| Compound | Space group | System | Method | Remark | Result | expt. |
|---|---|---|---|---|---|---|
| AlCu intermetallic | No. 123 | - | EAM (force field) | doubtful: it relaxed to a cell whose proportions differ from the given one's by over 8% | lowest optical phonon frequency at Γ (imaginary shown as negative) 253.7 cm^-1 | - |
| ordered Zr0.5Ti0.5O2 | No. 119 | uniaxial strain ε = +1.2% along [110] | PBEsol | - | cell parameter a 3.892 angstrom; lattice constant c 10.09 angstrom; mass per unit volume 4.412 g/cc; average distance from each atom to its closest neighbor 1.977 angstrom; min. Ti–1NN distance 1.959 angstrom; longest Ti–neighbour distance in the first coordination sphere 1.979 angstrom | unstrained Zr0.5Ti0.5O2 (orthorhombic, Pbcn): density = 5.15 g/cm³ (theoretical density from unit cell) |
| FeMnB (iron manganese boride) | No. 46 | - | PET-OMat-S (machine-learned potential) | without LO-TO splitting | highest Γ-point phonon frequency 584 cm^-1 | - |
| NbW3S2Se6 | No. 156 | - | GFN1-xTB (tight binding) | - | cell volume per atom 18 Å^3/atom | - |